{"compound": "TaRhGe", "space_group": "Pnma, orthorhombic", "system": "start: r²SCAN", "method": "G0W0's levels and their symmetry (from r2SCAN, with HSE06's spin-orbit coupling)", "G₀W₀ margin of the topological class [eV]": 0.06, "signed inversion gap at the G0W0 level (negative when bands are inverted) [eV]": -0.35}
{"compound": "Li3Pd4Sb", "space_group": "Im-3m, cubic", "system": "start: HSE06", "method": "G0W0@HSE06 with spin-orbit coupling", "G₀W₀ margin of the topological class [eV]": 0.07}